First-principles data

CoTeBr [C2/m], sheet, 2 layers; r2SCAN+rVV10; calculated electronic band gap: 0.93 eV
θ-Al2O3 [C2/m], Ge substituting for O (site 2 of 3), 1 in 36; LDA; total spin magnetic moment of the cell: 2 Bohr magnetons; max. atomic spin moment ms: 1.306 Bohr magnetons
CoIn₈Y₂ [Cmmm, no. 65], Lu atom occupying an Y lattice site (LuY), 1 in 6; AM05; D(E) averaged from about 0.4 eV below to about 0.4 eV above EF: 0.420 states/eV per atom
In4S2SeTe3 [Imm2]; r²SCAN; calculated electronic band gap: 0.00 eV
OY₃ [P6₃22, no. 182], neutral N interstitial (Nᵢ), 24-atom cell; MS-B86bl; D(E) averaged from about 0.4 eV below to about 0.4 eV above EF: 1.080 states/eV per atom
ordered Mg₀.₅Zn₀.₅La [P4/mmm, no. 123], Zr atom occupying a La lattice site (ZrLa), 1 in 16; GGA-PBEsol; ΔE_sub: 0.77 eV
Cd4Hf3SnO12 [P-1]; HSE06; calculated electronic band gap: 3.75 eV
Al₂CrMn, (110)-oriented film, about 10 Å thick, with In for the outermost Al; GGA-PBEsol; avg. NN distance rNN: 2.387 Å; thickness t measured between outermost atomic centres: 9.612 Å; nearest-neighbour separation between a substitutional atom and the host film: 2.648 Å
BaCa₃Cu₂Pt₆ [R3m, no. 160]; SevenNet-0 (machine-learned potential); formation energy from the elements: -0.76 eV/atom
O₂S₂SnSr₂ [C2/m, no. 12]; HSE06; calculated width of the largest electronic gap close to EF: 3.494 eV; calculated energy gap between occupied and unoccupied states: 3.494 eV
Sc3Au2CuZn3 [P-62m]; SCAN+rVV10 (remark: doubtful: it includes the strain energy of another functional's geometry); formation energy from the elements: -0.71 eV/atom
TiV₅W₆ [Immm, no. 71], (001) surface, 19.5 Å film; r2SCAN+SOC (remark: doubtful: it includes the strain energy of another functional's geometry); surface energy: 3.12 J m⁻²